{"formula": "Ba4GeP", "sg": "P4/mmm", "case": "shear strain of +1.8% between the [110] and [001] directions", "xc": "HISS", "remark": "without LO-TO splitting", "highest Γ-point phonon frequency [cm⁻¹]": 191}
{"formula": "dinickel boride (Ni2B)", "sg": "P-62m", "experiment": "Ni2B (tetragonal, I4/mcm): formation enthalpy -63.8 kJ/mol (298 K)", "xc": "AM05", "remark": "doubtful: it includes the strain energy of another functional's geometry", "formation energy from the elements [eV per atom]": -0.30}